Simulation summary

HSE06 gives AsCoTe [P213, No. 198] a calculated smallest direct gap of 1.16 eV.
HSE06 gives BrI4Pb2Rb [C2/m, No. 12] a calculated VBM–CBM gap of 2.7 eV.
r²SCAN gives In2O5Si [Pnnm, No. 58] a net magnetic moment μ of 0.0 μ_B/atom.
r²SCAN gives B2Nb2W [P4/mbm, No. 127] a bulk modulus B of 286 GPa.